Computed values

alpha-LiBi
functional: r2SCAN
remark: not checked against measurements
Fermi surface area summed over both spins: 30.3 Å⁻²
mean Fermi velocity: 15.6 ×10⁵ m/s
density of states at the Fermi level: 0.310 states/(eV atom)

HfNi2Si2 in I4/mmm
functional: r²SCAN with spin–orbit coupling
remark: not checked against measurements
Fermi surface area summed over both spins: 31.2 Å⁻²
mean Fermi velocity: 5.95 ×10⁵ m/s
density of states at the Fermi level: 0.468 states/(eV atom)

CuAu3 in Pm-3m
functional: HSE06
remark: not checked against measurements
Fermi surface area summed over both spins: 28.3 Å⁻²
mean Fermi velocity: 13.0 ×10⁵ m/s
density of states at the Fermi level: 0.243 states/(eV atom)

Mo
functional: r²SCAN with spin–orbit coupling
remark: not checked against measurements
Fermi surface area summed over both spins: 48.4 Å⁻²
mean Fermi velocity: 9.49 ×10⁵ m/s
density of states at the Fermi level: 0.540 states/(eV atom)

L12 TiRh3
functional: HSE06
remark: not checked against measurements
Fermi surface area summed over both spins: 39.0 Å⁻²
mean Fermi velocity: 6.83 ×10⁵ m/s
density of states at the Fermi level: 0.571 states/(eV atom)

MgAlSi in Pnma
functional: PBEsol
remark: not checked against measurements
Fermi surface area summed over both spins: 22.3 Å⁻²
mean Fermi velocity: 9.35 ×10⁵ m/s
density of states at the Fermi level: 0.286 states/(eV atom)

Ti3AlC2 in P63/mmc
functional: PBEsol
remark: not checked against measurements
Fermi surface area summed over both spins: 15.9 Å⁻²
mean Fermi velocity: 4.30 ×10⁵ m/s
density of states at the Fermi level: 0.309 states/(eV atom)

AlB2 in P6/mmm
functional: HSE06
remark: not checked against measurements
Fermi surface area summed over both spins: 33.2 Å⁻²
mean Fermi velocity: 17.0 ×10⁵ m/s
density of states at the Fermi level: 0.109 states/(eV atom)

D019 MoIr3
functional: r2SCAN
remark: not checked against measurements
Fermi surface area summed over both spins: 33.3 Å⁻²
mean Fermi velocity: 5.77 ×10⁵ m/s
density of states at the Fermi level: 0.568 states/(eV atom)

rock-salt NbC
functional: LAK
remark: not checked against measurements
Fermi surface area summed over both spins: 42.7 Å⁻²
mean Fermi velocity: 8.73 ×10⁵ m/s
density of states at the Fermi level: 0.345 states/(eV atom)

nickeline (NiAs)
functional: r2SCAN
remark: not checked against measurements; the lattice has imaginary phonons at 295 K in one or more functionals
Fermi surface area summed over both spins: 36.0 Å⁻²
mean Fermi velocity: 7.66 ×10⁵ m/s
density of states at the Fermi level: 0.453 states/(eV atom)

LiPtGa2 in Fm-3m
functional: r2SCAN
remark: not checked against measurements
Fermi surface area summed over both spins: 27.8 Å⁻²
mean Fermi velocity: 12.0 ×10⁵ m/s
density of states at the Fermi level: 0.215 states/(eV atom)

CrB-type HfAl in Cmcm
functional: LAK
remark: not checked against measurements
Fermi surface area summed over both spins: 24.4 Å⁻²
mean Fermi velocity: 6.28 ×10⁵ m/s
density of states at the Fermi level: 0.492 states/(eV atom)

B2 ScAg
functional: r2SCAN
remark: not checked against measurements
Fermi surface area summed over both spins: 31.0 Å⁻²
mean Fermi velocity: 5.85 ×10⁵ m/s
density of states at the Fermi level: 0.681 states/(eV atom)

Ca2Pd3Ge in R-3m
functional: LAK
remark: not checked against measurements
Fermi surface area summed over both spins: 12.2 Å⁻²
mean Fermi velocity: 7.28 ×10⁵ m/s
density of states at the Fermi level: 0.216 states/(eV atom)

LuPdAl in P-62m
functional: r²SCAN with spin–orbit coupling
remark: not checked against measurements; the lattice has imaginary phonons at 295 K in one or more functionals
Fermi surface area summed over both spins: 24.5 Å⁻²
mean Fermi velocity: 5.62 ×10⁵ m/s
density of states at the Fermi level: 0.569 states/(eV atom)